{"compound": "Ge4Se3S", "space_group": "P-1", "system": "bismuth-for-sulfur substitution (Bi_{S}), alloy with an ordered atomic arrangement", "method": "r2SCAN+rVV10", "shortest Bi–Ge bond length, q = +1 [Å]": 2.77, "displacement of Bi from the lattice site in charge state +1 [Å]": 0.42, "shortest Bi–Ge bond length, q = 0 [Å]": 2.77, "displacement of Bi from the lattice site in charge state 0 [Å]": 0.17, "shortest Bi–Ge bond length, q = -1 [Å]": 2.75, "displacement of Bi from the lattice site in charge state -1 [Å]": 0.25}